Within ωB97X-D3(BJ), the reactant complex of the gas-phase ligand exchange Mo((CH3)3CN)2Cl2 + BH3 → MoH((CH3)3CN)2Cl + BH2Cl (spin multiplicity 1) is found to have a B–Cl distance (bond formed in the reaction) of 3.51 Å and a Mayer bond index of the B-Cl bond that the reaction creates of 0.00.